First-principles data

With rSCAN, we obtain for BaSrAl4S8 in C222, No. 21 (remark: doubtful: it includes the strain energy of another functional's geometry) a BaAl2S4–SrAl2S4 mixing energy (Cccm endmembers as reference) of 2.043 meV/atom.